Simulation summary

## silver(I) fluorosulfate [C2/m, monoclinic], nanosheet, 2 layers
LDA results
ionization energy: 7.04 eV